Compound & Symmetry & Case & Method & Remark & Result \\
\hline
substitutional Rh on one Si site 4.2 Å below the Si-terminated TaSi2(10-12) surface & - & - & BEEF-vdW on rescaled rev-vdW-DF2 geometries & the same calculation in rev-vdW-DF2 missed its lab check on pure metals & substitution energy of Rh for Si relative to bulk Rh and bulk Si 1.17 eV \\
2H-MoSe2 (P63/mmc) with F on 2.08% of the Se sites (6.7×10²⁰ cm⁻³) & - & bulk layered crystal, periodic array of neutral dopants, at the undoped r2SCAN+rVV10 lattice, site symmetry m, no spin-orbit coupling & TASK on r²SCAN+rVV10 geometries & not checked against measurements; another form is close in energy, and other methods may prefer it & shift of the valence band maximum on doping, referenced to the host atomic cores -0.008 eV; unfolded spectral weight of the valence band maximum 97 %; F character at the top of the valence band 0.2 %; VBM spin splitting (minority − majority) 0.022 eV; conduction-band shift ΔEc relative to the undoped crystal, aligned at the host cores 0.013 eV; retained spectral weight at the conduction band minimum (CBM) 75 % \\
unsupported (011) nanosheet comprising 8 cationic layers of orthorhombic Pca21-Hf0.5Zr0.5O2 & - & P ∥ c, alt. Hf/Zr planes, O swapped for 2 F on both sides, 2× per side per 37 Å² & one-shot HSE06 on r²SCAN+rVV10 orbitals and geometries & not checked against measurements; includes the effect of the field from its faces' net charge; the bare film is only metastable & ΔE_rxn per O exchanged for 2 F (clean-slab reference, HF consumed, H2O formed, negative if favored) -2.294 eV \\
F-covered (9.9 atoms/nm²), Al/Rh-terminated RhAl(110) surface with one H adatom added & - & simulation cell of 1.01 nm² in the surface plane & rev-vdW-DF2 & the surface itself rearranges; the layer has a lower arrangement that the search missed; the search may have missed a lower arrangement of the layer; may include a further rebuilding of the surface & net charge of the adsorbed species by Bader analysis -0.22 e; harmonic ν_max of the adsorbate 1877 1/cm \\
pristine W(110) & - & C atom (in C8H23HfN4; bonded to 3 H and N; one of 7 alike) of reacted Hf(NMe2)4 (split into C8H23HfN4 (on W) and H (on W)), coverage 0.88 × 10¹⁴ cm⁻² & PBEsol ΔSCF on r²SCAN+rVV10 geometries & not checked against measurements; other products may be lower & core-level C 1s binding-energy shift (relative to C bonded to 3 H and N in gaseous Hf(NMe2)4, a mean over 8 such atoms, after adding the adsorbate-free surface's work function) -0.49 eV \\
Au_4 supported on CH3-passivated Si(111), every top-layer Si atom capped by a single CH3 & - & lowest-energy isomer identified, without surface reaction & HSE06+D3(BJ)//r²SCAN+rVV10 & the same calculation in r2SCAN+rVV10 missed its lab check; may include a change of the surface itself; rests on an intact structure that is metastable against reacting with the surface & binding energy per atom relative to free atoms (positive = bound) 1.74 eV; E_frag (2 + 2 atoms, fragments adsorbed) 1.18 eV \\
Al2SSe2 monolayer, α-In2Se3 structure, sulfur-aluminum-selenium-aluminum-selenium from the bottom & - & polar initial geometry, 4-coordinated metal lower and 6-coordinated metal upper, then relaxed & PBEsol with spin-orbit coupling & not checked against measurements; another form is lower than the polar one & vacuum-aligned VBM at Γ (upper-side vacuum) -6.180 eV; CBM energy at the M point referenced to the top-surface vacuum level -5.150 eV \\
splitting of AlH3(N(CH3)3)* into AlH3* and N(CH3)3* on the Mo(110) surface precovered with 10.7 O per nm² & - & simulation cell of 1.12 nm² in the surface plane & harmonic transition-state theory on RPBE//rev-vdW-DF2 & the layer has a lower arrangement that the search missed; the layer rearranges into a higher form than its reference, and a lower one may exist; only an estimate, as no saddle converged; may be too fast, as any rise to the separated fragments isn't counted; further bonds break past the saddle & log10 of the unblocked reaction probability per gas-surface encounter at 300 °C (no blocking by the layer) 0.0 \\
clean GaN(10-10) with adsorbed Si2H6 & - & associative (non-dissociative) adsorption at 1.01 nm⁻² & r²SCAN+rVV10 & at best metastable, as a reacted form is lower in r2SCAN+rVV10 & E_def(surface) 0.05 eV; ΔE_def of the adsorbate 0.08 eV; adsorbate-surface interaction energy E_int at the adsorbed geometry -0.87 eV; dispersion component of the adsorption energy from the nonlocal correlation functional -0.31 eV \\
*Al(CH3)2Cl2 → *Al(CH3)Cl2 + *CH3 on the Al-terminated (100) facet of NiAl & - & - & optB88-vdW//rev-vdW-DF2 & this method puts whole depositions too far uphill & ΔE_rxn (species adsorbed separately) -0.99 eV \\
CaF2 & Fm-3m & Cr migration by the interstitial mechanism, path: the lowest for long-range travel, charge +1 & hybrid DFT (HSE06) & depends on the cell's size; the supercell may bias an open shell's anisotropy; not checked against measurements & dE_m/dε for in-plane biaxial strain, (001) plane (ε > 0 in tension, min. over orientations) -127 meV/%; strain derivative of the migration barrier for biaxial strain in the (001) plane (tensile positive), maximum over orientations -92 meV/%; lowest (signed) strain coefficient of the migration energy among orientations, under uniaxial tension along [110] -127 meV/%; upper limit over orientations of the slope of hopping barrier versus tensile strain, uniaxial loading along [110] 80 meV/% \\
N-decorated O vacancy near the interface of amorphous SiO2 on amorphous InGaZnO4 & - & in the amorphous SiO2, 0.3 Å away from interface 1 & HISS & one site in one model; a nearby site is lower; a lower state of another sort isn't counted; the passivant doesn't stay bonded at the defect; includes a wider rearrangement of the stack; an unsure charge correction; its depth differs with its charge; not checked against measurements & passivation reaction energy referenced to N2 molecules, with the Fermi level at mid-gap of amorphous InGaZnO4 (negative = exothermic) 0.26 eV; defect passivation energy using NH3 precursor, 3/2 H2 released, mid-gap Fermi level of amorphous InGaZnO4 (negative = energy released) 1.49 eV \\
Cl:Si0.5Ge0.5(100)-(2×1) with both atoms of every dimer singly Cl-terminated & - & C atom (in C2H5Zn; bonded to 3 H and C) of reacted ZnEt2 (split into C2H5ClZn (with Cl from the slab, on Cl) and C2H5 (on Ge)), coverage 0.82 × 10¹⁴ cm⁻² & PBEsol ΔSCF on r²SCAN+rVV10 geometries & its lab check passed, but had no case like this; one random arrangement of the alloy; other products may be lower & C 1s binding energy (referenced to the vacuum level of the adsorbate-free surface, calibrated to one measured line) 289.92 eV \\
gas-phase formation of SiBr3NHN(CH3)2 and HBr from SiBr4 and (CH3)2NNH2 by protonolysis & - & - & transition-state theory with Eckart tunneling on ωB97M-V//ωB97X-D3(BJ) & this method missed its lab check on rates; part of the path wasn't followed, so the barrier may be higher & log10 of the high-pressure-limit rate constant (cm³ molecule⁻¹ s⁻¹) at 100 °C -22.4; log10 of the high-pressure-limit rate constant (cm³ molecule⁻¹ s⁻¹) at 200 °C -20.9; log10 of the high-pressure-limit rate constant (cm³ molecule⁻¹ s⁻¹) at 300 °C -19.9; log10 of the high-pressure-limit rate constant (cm³ molecule⁻¹ s⁻¹) at 400 °C -19.2 \\
SiO2(101) surface (α-cristobalite) bearing 4.9 OH/nm² as single silanols & - & reaction O-Mn(C5H5)* + H2S → O-Mn(SH)* + CpH (co-reactant's ligand exchange; following O-H* + MnCp2 → O-Mn(C5H5)* + CpH; the grafted Mn is bonded to one O and one OH of the surface), 1.63 nm² slab cell & HSE06-D3(BJ)//r²SCAN+rVV10 & r2SCAN+rVV10 missed its lab check on barriers; the reference surface isn't in its lowest form; the reference surface relaxed to a lower form & transition-state energy relative to the adsorbed state 0.37 eV; transition-state energy relative to the separated reactants -0.14 eV; backward barrier from the adsorbed products 0.79 eV; overall energy barrier including desorption (largest rise from any state to a later one) 0.77 eV \\
layered hexagonal AlN co-doped with 25 cat% Sr and 25 cat% Ti, held flat & - & zero pressure, one Al24Sr12Ti12N48 SQS & HSE06 on r²SCAN+rVV10 geometries & not checked against measurements & energy referenced to the wurtzite polymorph 262.6 meV per formula unit \\